Simulation summary

crystal	symmetry	case	functional	heat of solution of Co [eV]	heat of solution of Co at saturation [eV]	change of volume by one atom of Co [Å³]
ordered W0.75Mo0.25	Fm-3m	dilute limit of Co doping	GGA-PBEsol	1.03	1.21	-4.3